transition-state theory on HSE06-D3(BJ)//r²SCAN+rVV10 with a ωB97M-V cluster correction gives the etch step (*NH)(*O)2SiF + HF(g) + NH3(g) → (*NH)(*O)SiF2 + *OH + NH3(g) (HF breaking the Si-O back bond, with NH3 as the proton's relay; NH in place of one of the site's O neighbours) on (101)-oriented α-cristobalite SiO2 with 4.9 single surface silanol groups per square nanometer (supercell cross-section 1.63 nm²) (remark: r2SCAN+rVV10 missed its lab check on barriers; a barrierless path may exist; a proton is already shared or passed in the adsorbed state; the products lie above the transition state; the saddle may be that of another motion) a log10(k/s⁻¹) for barrier crossing from the adsorbed state at 250 °C of 2.6 and a log10(k/s⁻¹) for barrier crossing from the adsorbed state at 600 °C of 7.1.